DFT results

* BaRa2PbF8 [P4/mmm]: optB88-vdW (remark: doubtful: it includes the strain energy of another functional's geometry) enthalpy of mixing ΔH_mix from the Pm-3m end members BaRa3F8 and BaPb3F8 10.30 meV atom⁻¹
* ZrSi2C3 [Imm2, orthorhombic], +1.5% [010] uniaxial strain: PBEsol average volume per atom 12.1 A^3/atom